Calculated properties

At the r2SCAN level, GaFe₂Cs₃O₆ in P2₁, no. 4 shows a theoretical band gap of 2.8 eV.
According to r2SCAN+U, Co₃Cu₂O₄ in P2, no. 3 has a theoretical band gap of 1.2 eV.
According to r2SCAN, MoTi₂C₃ in Pnma, no. 62 has a bulk modulus of 285 GPa.
According to r2SCAN+rVV10, 2H-SnS2 in P-3m1 has a volume of 23 Å³/atom.
According to r2SCAN, Ti₈Si in Fmmm, no. 69 has a volume of 17 Å³/atom.
At the r2SCAN level, the (101̄0) face of Li₂O in P6̄, no. 174 shows a surface energy of 0.7 J/m2.
According to r2SCAN+DMFT at 600 K with J = 0.85 eV and a fixed double counting, paramagnetic, Cr3Rh5 in Amm2 (j: 0.85, double counting: fixed, bands: r2scan, kelvin: 600) has a paramagnet's gap by DMFT of 0.0 eV, a paramagnet's largest lasting local moment along one axis by DMFT of 2.77 μB and a largest instantaneous local moment along one axis by DMFT of 3.31 μB.
At the r2SCAN level, CaSe in P63/mmc shows a volume of 26 Å³/atom.
At the HSE06 fit to orders, Monte Carlo level, Sc₂MnNiO₆ in R3, no. 146 shows a Curie temperature by the fit to orders in HSE06 of 26 K.
According to r2SCAN+rVV10, IrP₂O₅ in P1, no. 1 has a density of 5.45 g/cm³, an energy above competing phases of 100 meV/atom, a cohesive energy of 5.41 eV/atom and a states at Fermi level of 0.14 per eV per atom.
At the r2SCAN+U level, FeMnF₅ in C2/c, no. 15 shows a bulk modulus of 83 GPa.
At the r2SCAN+rVV10 level, Al₂SiO₅ in Pnnm, no. 58 shows a density of 3.17 g/cm³, an energy above competing phases of 18 meV/atom and a cohesive energy of 6.57 eV/atom. In experiments on it, the density is 3.15 g/cm³ (andalusite, specific gravity of mineral).